DFT results

Calculations on a Fe substitutional on Co (Fe(Co)) in SnCoF6 (R-3) (1 in every 4 substituted) with r2SCAN (remark: doubtful: the run may have ended in a false, metastable or unconverged electronic or spin state) yield a substitution energy E_sub of -0.06 eV.
Calculations on a Mn substitutional on Ge (Mn(Ge)) in Cr3Ge (Pm-3n) (1 in every 8 substituted) with PBEsol yield a substitution energy E_sub of 1.07 eV.
Calculations on a Ca substitutional on Nb (Ca(Nb)) in AlRu2Nb (Fm-3m) (1 in every 8 substituted) with HSE06 yield a substitution energy E_sub of 4.30 eV.
Calculations on a Ta substitutional on Pd (Ta(Pd)) in B2 CuPd (Pm-3m) (1 in every 16 substituted) with r2SCAN+D3(BJ) yield a substitution energy E_sub of -0.27 eV.
Calculations on a Ta substitutional on Co (Ta(Co)) in B2 cobalt aluminide (Pm-3m) (1 in every 16 substituted) with r2SCAN (remark: doubtful: the cells may be in different spin or electronic states, so their differences needn't come from the stated change) yield a substitution energy E_sub of 2.57 eV.
Calculations on N substituting for O in Li2CuO2 (C2/m) (1 in 12) with SevenNet-l3i5 (machine-learned potential) yield a substitution energy E_sub of 3.74 eV.
With PBEsol, we obtain for a P substitutional on Ge (P(Ge)) in Zr3GeO8 (I-42m) (1 in every 4 substituted) (remark: doubtful) a substitution energy E_sub of 0.53 eV.
Calculations on a Cl substitutional on Ge (Cl(Ge)) in GeAs2Te4 (R-3m) (1 in every 4 substituted) with optB88-vdW yield a substitution energy E_sub of -0.26 eV.